First-principles data

Task: estimate the DFT-LDA result for tetragonal Co$_{2}$Pt$_{2}$PdNi (space group P4mm).
Answer: E$_{form}$ -0.02 eV per atom

Task: estimate the GGA-PBEsol result for rhombohedral BaLaNO (space group R3m).
Answer: calculated E$_{g}$^dir 0.862 eV

Q: What does GGA-PBEsol give for rhombohedral ZnSn$_{4}$Se$_{5}$ (space group R$\bar{3}$m)?
A: The E$_{form}$ is -0.42 eV per atom.

Q: What does r²SCAN give for orthorhombic BaCu$_{4}$Se$_{3}$ (space group Cmcm) ((100) biaxial strain, ε = -1.5%)?
A: The strain energy per atom is 3.357 meV atom⁻¹ and the direction-averaged in-plane stress σ$_{ip}$ (positive for tension) is -1.651 GPa.

Q: What does vdW-DF-C09 give for orthorhombic CdH$_{2}$ (space group Pbcn)?
A: The average volume per atom is 11.3 Å³ per atom.

Task: estimate the evGW@r2SCAN result for tetragonal XeF$_{4}$ (space group I4/m) (at p = 4 GPa).
Answer: calculated band gap 7.97 eV

Q: What does rMGGAC give for tetragonal Rh$_{4}$Ir$_{2}$In$_{2}$BC (space group I4/mmm)?
A: The calculated band gap is 0.00 eV.

Task: estimate the HISS result for orthorhombic Ta$_{4}$IrZn$_{3}$ (space group Pmmm).
Answer: calculated band gap 0.00 eV

Task: estimate the GGA-PBEsol result for orthorhombic TiPtSi$_{2}$ (space group Pmmm).
Answer: E$_{form}$ -0.66 eV per atom

Task: estimate the HSE result for triclinic ordered CsSbTe$_{0.5}$Se$_{1.5}$ (space group P1).
Answer: calculated E$_{g}$^dir 2.208 eV

Q: What does PET-OMat-S (machine-learned potential) give for tetragonal TiCu$_{2}$Al (space group P4/mmm) (remark: without LO-TO splitting)?
A: The top zone-centre optical mode is 277 cm^-1.

Task: estimate the BEEF-vdW result for SiSb4Se7 (space group P-3m1) (on the lattice of SiBi4Se7).
Answer: bulk modulus 15 GPa

Q: What does PBEsol+DMFT give for orthorhombic Tl$_{2}$FeSe$_{2}$ (space group Ibam) (using the K$_{2}$FeSe$_{2}$ cell parameters)?
A: The maximum dynamically screened moment of a d shell in the paramagnetic state is 3.726 Bohr magnetons and the largest instantaneous d-shell moment m$_{inst}$ is 3.776 Bohr magnetons.

Q: What does r²SCAN give for K2LiNiF6 (space group Fm-3m)?
A: The maximum local spin moment is 2.140 Bohr magnetons.

Task: estimate the r²SCAN result for cubic Hf$_{4}$GaS$_{8}$ (space group F$\bar{4}$3m).
Answer: unit cell dimension a 10.40 angstrom, calculated density 6.146 g/cm³ and ⟨d$_{NN}$⟩ 2.458 angstrom

Task: estimate the GGA-PBEsol result for trigonal Sr$_{5}$PbS$_{6}$ (space group P$\bar{3}$1m).
Answer: static dielectric constant κ 20.3

Task: estimate the r²SCAN result for rhombohedral NiGaSn$_{2}$O$_{6}$ (space group R3).
Answer: E$_{form}$ -1.61 eV per atom

Task: estimate the BLYP result for ScO3 (space group Cmcm).
Answer: average volume per atom 10.5 Å³ per atom

Q: What does BEEF-vdW give for Sc3Ni2Hg (space group P4/mmm)?
A: The E$_{form}$ is -0.43 eV per atom.

Q: What does PBEsol+SOC give for tetragonal Ti$_{3}$MoCo$_{2}$Cu$_{2}$ (space group P4mm)?
A: The density of electronic states g(E) within roughly 0.2 eV on either side of the Fermi level is 0.618 states/eV per atom.

Q: What does GGA-PBEsol give for monoclinic Co$_{3}$GaAl$_{2}$In (space group C2/m) ((001) biaxial strain, ε = -4.5%) (remark: doubtful)?
A: The strain energy per atom is 64.78 meV atom⁻¹.

Q: What does GGA-PBEsol give for rhombohedral Cs$_{4}$RbCuSb$_{2}$ (space group R$\bar{3}$m) (uniaxial [1$\bar{1}$00] strain of +1%)?
A: The electron effective mass is 0.20 m0.

Q: What does HSE give for monoclinic ordered PbSi$_{0.6}$Ge$_{0.4}$ (space group Cm)?
A: The calculated band gap is 0.00 eV.

Q: What does GGA-PBEsol give for tetragonal YTaPb (space group P4/nmm)?
A: The E$_{form}$ is -0.19 eV per atom.